Simulation summary

formula, system, theory, remark, a_iso(¹⁷O) [MHz], ¹⁷O axial hyperfine parameter b with A∥ = a + 2b [MHz]
monoclinic HfO₂, "lithium incorporated on the hafnium sublattice, charge -2, spin 1/2, about C1 symmetry, nucleus: O with 3 Hf at 2.04 to 2.18 Å, 2.73 Å from the atom with the most spin", r2SCAN on HSE06 geometries, this charge is never the stable one; in a test radical the isotropic part was over 25% off the all-electron value, -11.9, -8.65